DFT results

According to r²SCAN, the Cᵢ–C_Si complex in 4H-silicon carbide (4H polytype, charge -1, Cs symmetry, local vibrational mode: the highest of 2, shared by the defect's C and C) has an isotope shift of the harmonic wavenumber (¹³C in place of ¹²C at both of the defect's C) of -51.5 cm-1.
According to r²SCAN, the C_O–Ba_Hf complex in baddeleyite-type hafnium dioxide (charge +2, at a 3-fold site of O, C1 symmetry, local vibrational mode: the highest of 3, mainly a stretch of O-C) (remark: its lab check passed, but had no case like this; the structure may be metastable in r2SCAN) has an isotope shift of the harmonic wavenumber (¹³C in place of ¹²C at the defect's C) of -31.4 cm-1 and an isotope shift of the harmonic wavenumber (¹⁸O in place of ¹⁶O at an O 1.29 Å from the defect's C) of -26.0 cm-1.
At the r²SCAN level, the Nᵢ–Cᵢ complex in Si (silicon) (charge 0, Cs symmetry, local vibrational mode: the 6th highest of 6, mostly of atoms other than the defect's N and C) shows an isotope shift of the harmonic wavenumber (¹⁵N in place of ¹⁴N at the defect's N) of -0.4 cm-1 and an isotope shift of the harmonic wavenumber (¹³C in place of ¹²C at the defect's C) of -0.5 cm-1.
At the r²SCAN level, the Oᵢ–As_Si complex in α-quartz silicon dioxide (space group P3₂21) (charge +1, C1 symmetry, local vibrational mode: the only one, in a phonon gap) (remark: its lab check passed, but had no case like this) shows an isotope shift of the harmonic wavenumber (¹⁸O in place of ¹⁶O at the defect's O) of -16.2 cm-1 and an isotope shift of the harmonic wavenumber (¹⁸O in place of ¹⁶O at an O 1.47 Å from the defect's O) of -28.8 cm-1.